Calculated properties

m-zirconium dioxide, Ti_Zr-N_O pair, charge +2, spin 1/2, on the O site with 3 Zr at a mean 2.09 Å, about C1 symmetry, nucleus: Zr with 7 O at 2.07 to 2.28 Å, 3.12 Å from the atom with the most spin by HSE06 (remark: not checked against measurements) -> ⁹¹Zr quadrupole coupling constant C_Q -41.5 MHz, asymmetry parameter of the electric-field-gradient (EFG) tensor 0.12
ordered Hf₀.₅Zr₀.₅O₂ (space group Pc), Sr_Hf defect, polar orthorhombic phase, Hf and Zr in alternate (001) planes, charge -1, spin 1/2, about C1 symmetry, nucleus: Zr with 7 O at 2.03 to 2.29 Å, 4.01 Å from the atom with the most spin by DD-PBE0 on HSE06 geometries (remark: this charge is never the stable one) -> ⁹¹Zr quadrupole coupling constant C_Q 23.8 MHz, Voronoi atomic spin population ρ 0.009 electrons